DFT results

transition structure for forming Rh(CO)2 and SiCl4 from RhCl(CO)2 and SiCl3 by gas-phase abstraction, along the doublet reaction coordinate by ωB97X-D3(BJ) → N_α − N_β on the first reactant fragment 0.98